{"compound": "Ge8Se7S", "space_group": "Cc", "system": "(11-2) surface", "method": "r²SCAN+rVV10", "surface energy per unit area [J/m²]": 0.4}
{"compound": "Lu2UZrO8", "space_group": "I-4", "method": "HSE06", "calculated energy gap [eV]": 3.7}
{"compound": "MnTi3O8", "space_group": "C2/m", "method": "r²SCAN+U", "mean surface energy of the equilibrium morphology [J/m²]": 0.61, "Wulff area ratio A_{hkl}/A_total for the dominant form [%]": 38, "flatness of the Wulff construction": 1.05, "elongation ratio of the Wulff shape": 2.17, "sphericity of the Wulff shape": 0.81, "5 nm particle formation energy [eV/atom]": -2.809}
{"compound": "LiBaPt", "space_group": "P4/nmm", "system": "(001) slab", "method": "r²SCAN+rVV10", "E_vac − EF [eV]": 2.4}